{"compound": "orthorhombic Ni3La2Si5", "space_group": "Ibam", "method": "DFT (r2SCAN)", "intensity reflection coefficient at 450 nm [%]": 47, "intensity reflection coefficient at 550 nm [%]": 48, "intensity reflection coefficient at 633 nm [%]": 50, "intensity reflection coefficient at 650 nm [%]": 49}
{"compound": "orthorhombic Al5Ir2Y", "space_group": "Immm", "method": "DFT (r2SCAN)", "intensity reflection coefficient at 450 nm [%]": 57, "intensity reflection coefficient at 550 nm [%]": 58, "intensity reflection coefficient at 633 nm [%]": 58, "intensity reflection coefficient at 650 nm [%]": 58}
{"compound": "Ca2BiAs2", "space_group": "P4/mbm", "method": "r²SCAN+rVV10", "intensity reflection coefficient at 450 nm [%]": 52, "intensity reflection coefficient at 550 nm [%]": 46, "intensity reflection coefficient at 633 nm [%]": 46, "intensity reflection coefficient at 650 nm [%]": 45}
{"compound": "orthorhombic Zn6Ag2Sc", "space_group": "Immm", "method": "DFT (r2SCAN)", "intensity reflection coefficient at 450 nm [%]": 63, "intensity reflection coefficient at 550 nm [%]": 66, "intensity reflection coefficient at 633 nm [%]": 66, "intensity reflection coefficient at 650 nm [%]": 66}
{"compound": "tetragonal Al2Pd5Y", "space_group": "I4/mmm", "method": "DFT (r2SCAN)", "intensity reflection coefficient at 450 nm [%]": 51, "intensity reflection coefficient at 550 nm [%]": 47, "intensity reflection coefficient at 633 nm [%]": 47, "intensity reflection coefficient at 650 nm [%]": 48}
{"compound": "C6H8FeN10O2S2", "space_group": "C2/c", "method": "r²SCAN+rVV10", "intensity reflection coefficient at 450 nm [%]": 14, "intensity reflection coefficient at 550 nm [%]": 12, "intensity reflection coefficient at 633 nm [%]": 13, "intensity reflection coefficient at 650 nm [%]": 12}
{"compound": "tetragonal Ga2Au5Sr2", "space_group": "P4/mmm", "method": "DFT (r2SCAN)", "intensity reflection coefficient at 450 nm [%]": 59, "intensity reflection coefficient at 550 nm [%]": 53, "intensity reflection coefficient at 633 nm [%]": 64, "intensity reflection coefficient at 650 nm [%]": 66}
{"compound": "orthorhombic La4CaSb5", "space_group": "Immm", "method": "r²SCAN+rVV10", "intensity reflection coefficient at 450 nm [%]": 35, "intensity reflection coefficient at 550 nm [%]": 30, "intensity reflection coefficient at 633 nm [%]": 30, "intensity reflection coefficient at 650 nm [%]": 30}
{"compound": "tetragonal Ir2CaGe2", "space_group": "I4/mmm", "method": "DFT (r2SCAN)", "intensity reflection coefficient at 450 nm [%]": 35, "intensity reflection coefficient at 550 nm [%]": 44, "intensity reflection coefficient at 633 nm [%]": 45, "intensity reflection coefficient at 650 nm [%]": 47}
{"compound": "tetragonal Pd5Ba2Sb", "space_group": "I4mm", "method": "DFT (r2SCAN)", "intensity reflection coefficient at 450 nm [%]": 39, "intensity reflection coefficient at 550 nm [%]": 46, "intensity reflection coefficient at 633 nm [%]": 49, "intensity reflection coefficient at 650 nm [%]": 49}
{"compound": "tetragonal Mn6GeSi", "space_group": "P4/mmm", "method": "DFT (r2SCAN)", "intensity reflection coefficient at 450 nm [%]": 49, "intensity reflection coefficient at 550 nm [%]": 53, "intensity reflection coefficient at 633 nm [%]": 54, "intensity reflection coefficient at 650 nm [%]": 54}
{"compound": "tetragonal AlRu5W2B2", "space_group": "P4/mbm", "method": "DFT (r2SCAN)", "intensity reflection coefficient at 450 nm [%]": 52, "intensity reflection coefficient at 550 nm [%]": 55, "intensity reflection coefficient at 633 nm [%]": 57, "intensity reflection coefficient at 650 nm [%]": 57}
{"compound": "orthorhombic In7Ag5Sr", "space_group": "Imm2", "method": "DFT (r2SCAN)", "intensity reflection coefficient at 450 nm [%]": 72, "intensity reflection coefficient at 550 nm [%]": 74, "intensity reflection coefficient at 633 nm [%]": 76, "intensity reflection coefficient at 650 nm [%]": 76}
{"compound": "orthorhombic Au3RhNb12", "space_group": "Pmmm", "method": "DFT (r2SCAN)", "intensity reflection coefficient at 450 nm [%]": 66, "intensity reflection coefficient at 550 nm [%]": 65, "intensity reflection coefficient at 633 nm [%]": 65, "intensity reflection coefficient at 650 nm [%]": 66}
{"compound": "monoclinic ScY5S6", "space_group": "C2/m", "method": "DFT (r2SCAN)", "intensity reflection coefficient at 450 nm [%]": 42, "intensity reflection coefficient at 550 nm [%]": 74, "intensity reflection coefficient at 633 nm [%]": 84, "intensity reflection coefficient at 650 nm [%]": 85}
{"compound": "monoclinic MnNbTi3", "space_group": "C2/m", "method": "DFT (r2SCAN)", "intensity reflection coefficient at 450 nm [%]": 58, "intensity reflection coefficient at 550 nm [%]": 58, "intensity reflection coefficient at 633 nm [%]": 58, "intensity reflection coefficient at 650 nm [%]": 58}
{"compound": "monoclinic AuPd4As", "space_group": "C2/m", "method": "DFT (r2SCAN)", "intensity reflection coefficient at 450 nm [%]": 53, "intensity reflection coefficient at 550 nm [%]": 58, "intensity reflection coefficient at 633 nm [%]": 60, "intensity reflection coefficient at 650 nm [%]": 60}
{"compound": "Sr2MgCu2", "space_group": "Immm", "method": "DFT (r2SCAN)", "intensity reflection coefficient at 450 nm [%]": 58, "intensity reflection coefficient at 550 nm [%]": 69, "intensity reflection coefficient at 633 nm [%]": 69, "intensity reflection coefficient at 650 nm [%]": 70}
{"compound": "La3Rh2Sn4", "space_group": "C2/m", "method": "DFT (r2SCAN)", "intensity reflection coefficient at 450 nm [%]": 44, "intensity reflection coefficient at 550 nm [%]": 47, "intensity reflection coefficient at 633 nm [%]": 47, "intensity reflection coefficient at 650 nm [%]": 47}
{"compound": "Ba2AgAu3Ga4", "space_group": "P-4m2", "method": "DFT (r2SCAN)", "intensity reflection coefficient at 450 nm [%]": 64, "intensity reflection coefficient at 550 nm [%]": 63, "intensity reflection coefficient at 633 nm [%]": 68, "intensity reflection coefficient at 650 nm [%]": 68}
{"compound": "tetragonal GaIr2LaGe", "space_group": "P4/nmm", "method": "DFT (r2SCAN)", "intensity reflection coefficient at 450 nm [%]": 49, "intensity reflection coefficient at 550 nm [%]": 50, "intensity reflection coefficient at 633 nm [%]": 45, "intensity reflection coefficient at 650 nm [%]": 47}
{"compound": "cubic PbTm3C", "space_group": "Pm-3m", "method": "DFT (r2SCAN)", "intensity reflection coefficient at 450 nm [%]": 41, "intensity reflection coefficient at 550 nm [%]": 47, "intensity reflection coefficient at 633 nm [%]": 46, "intensity reflection coefficient at 650 nm [%]": 46}
{"compound": "hexagonal SnIr2Mg4Ge", "space_group": "P-6m2", "method": "DFT (r2SCAN)", "intensity reflection coefficient at 450 nm [%]": 44, "intensity reflection coefficient at 550 nm [%]": 49, "intensity reflection coefficient at 633 nm [%]": 52, "intensity reflection coefficient at 650 nm [%]": 52}
{"compound": "monoclinic SnIr2Sr2", "space_group": "C2/c", "method": "DFT (r2SCAN)", "intensity reflection coefficient at 450 nm [%]": 46, "intensity reflection coefficient at 550 nm [%]": 47, "intensity reflection coefficient at 633 nm [%]": 44, "intensity reflection coefficient at 650 nm [%]": 44}
{"compound": "Ti2PdPtZn4", "space_group": "P-4m2", "method": "DFT (r2SCAN)", "intensity reflection coefficient at 450 nm [%]": 42, "intensity reflection coefficient at 550 nm [%]": 48, "intensity reflection coefficient at 633 nm [%]": 54, "intensity reflection coefficient at 650 nm [%]": 55}
{"compound": "trigonal OsNiBa2O6", "space_group": "P-3m1", "method": "r²SCAN+U", "intensity reflection coefficient at 450 nm [%]": 27, "intensity reflection coefficient at 550 nm [%]": 23, "intensity reflection coefficient at 633 nm [%]": 20, "intensity reflection coefficient at 650 nm [%]": 20}
{"compound": "Ti3MoRh2", "space_group": "P4/mmm", "method": "DFT (r2SCAN)", "intensity reflection coefficient at 450 nm [%]": 50, "intensity reflection coefficient at 550 nm [%]": 56, "intensity reflection coefficient at 633 nm [%]": 61, "intensity reflection coefficient at 650 nm [%]": 61}
{"compound": "orthorhombic SnPd4Y", "space_group": "Pbam", "method": "DFT (r2SCAN)", "intensity reflection coefficient at 450 nm [%]": 50, "intensity reflection coefficient at 550 nm [%]": 52, "intensity reflection coefficient at 633 nm [%]": 57, "intensity reflection coefficient at 650 nm [%]": 58}
{"compound": "Sn4SbSeS2", "space_group": "P2/m", "method": "r²SCAN+rVV10", "intensity reflection coefficient at 450 nm [%]": 62, "intensity reflection coefficient at 550 nm [%]": 65, "intensity reflection coefficient at 633 nm [%]": 66, "intensity reflection coefficient at 650 nm [%]": 65}
{"compound": "orthorhombic Pt6Mg5Ge", "space_group": "Cmmm", "method": "DFT (r2SCAN)", "intensity reflection coefficient at 450 nm [%]": 55, "intensity reflection coefficient at 550 nm [%]": 53, "intensity reflection coefficient at 633 nm [%]": 60, "intensity reflection coefficient at 650 nm [%]": 61}
{"compound": "orthorhombic SnV3", "space_group": "Cmcm", "method": "DFT (r2SCAN)", "intensity reflection coefficient at 450 nm [%]": 51, "intensity reflection coefficient at 550 nm [%]": 53, "intensity reflection coefficient at 633 nm [%]": 53, "intensity reflection coefficient at 650 nm [%]": 53}
{"compound": "orthorhombic Nb2Hf3B6", "space_group": "Cmmm", "method": "DFT (r2SCAN)", "intensity reflection coefficient at 450 nm [%]": 46, "intensity reflection coefficient at 550 nm [%]": 45, "intensity reflection coefficient at 633 nm [%]": 44, "intensity reflection coefficient at 650 nm [%]": 44}